{"compound": "α-cristobalite SiO2(101) slab with 4.9 single Si–OH groups per square nanometer of surface", "system": "reaction O-SiH2(NEt2)* + NH2 → O-SiH2(NEtCHMe)* + NH3 (hydrogen abstraction by a radical; following O-H* + SiH2(NEt2)2 → O-SiH2(NEt2)* + HNEt2; the grafted Si is bonded to one O of the surface), 1.63 nm² surface cell", "method": "transition-state theory on HSE06-D3(BJ)//r²SCAN+rVV10", "remark": "not checked against measurements; depends by tenths of an eV on whether the radical is hydrogen-bonded; depends on whether the radical takes a hydrogen bond", "log10 of the rate constant (s⁻¹) for reaction from the adsorbed state at 300 °C": 10.6, "log10 of the rate constant (s⁻¹) for reaction from the adsorbed state at 400 °C": 11.0}